Calculated properties

crystal & symmetry & case & theory & remark & result \\
\hline
Ga$_5$Al$_3$Sb$_4$As$_4$ & Amm2 & - & DFT-PBEsol & - & V/N 26 Å³ per atom \\
Ti6PdIn & Pm-3 & - & hybrid DFT (HSE06) & - & V/N 17 Å³ per atom \\
Al$_3$NPAs & Imm2 & (001) in-plane biaxial strain of -2% & PBEsol on HSE06 bands + spin-orbit coupling & - & electron mobility (directional average, 300 K) 1059 cm²/Vs; μ$_n$ (∥ strain plane, avg., 300 K) 890.3 cm²/Vs; isotropically averaged hole mobility (T = 300 K) 40.24 cm²/Vs; μ$_h$ (strain-plane average, 300 K) 59.37 cm²/Vs; hole mobility μ$_⊥$ at 300 K (perpendicular to the strain plane) 1.989 cm²/Vs \\
Ca$_2$LaNbO$_6$ (calcium lanthanum niobium oxide) & R3 & - & r2SCANh & - & calculated direct band gap 5.167 eV \\
Rb$_2$PdF$_5$ (rubidium palladium fluoride) & P4/mmm & at 7.5 GPa & PBEsol+DMFT & - & highest long-lived on-site d-electron moment in the paramagnetic (PM) phase 0.781 Bohr magnetons; largest instantaneous d-shell moment m$_{inst}$ 1.150 Bohr magnetons \\
Sc$_4$AsP$_2$Te & Cmmm & - & hybrid DFT (HSE06) & - & V/N 21 Å³ per atom \\
BaSrPtBr (barium strontium platinum bromide) & P2$_1$/m & - & HSEsol & - & near-Fermi-level density of states (DOS, window half-width ≈ 0.2 eV) 0.306 states/eV per atom; G$_{VRH}$ 14.17 GPa; E$_{VRH}$ 37.18 GPa; ν$_H$ 0.312; longitudinal wave velocity of the polycrystalline aggregate 2.808 km s⁻¹; speed of sound (shear waves, polycrystal) 1.468 km s⁻¹ \\
Zn$_2$STe & P3m1 & +3% strain applied along the [0001] axis & N12 & - & strain energy E$_s$ 6.338 meV atom⁻¹; longitudinal stress in uniaxial tension (+) or compression (−) 3.044 GPa \\
LaZnGa$_3$ intermetallic & I4mm & - & DFT (r2SCAN) & - & ρ(300 K) 23 μΩ cm \\
CsCuSe & Cmcm & +2.4% uniaxial strain along [100] & DFT-PBEsol & - & V/N 36 Å³ per atom \\
Mg2Hg4Se3S3 & P1 & - & rSCAN & doubtful: it includes the strain energy of another functional's geometry & formation energy -0.7 eV per atom \\
TaWTi$_2$C$_4$ (tantalum tungsten titanium carbide) & R3m & - & DFT (r2SCAN) & - & lowest zone-centre optic mode frequency (negative when imaginary) 83.39 1/cm \\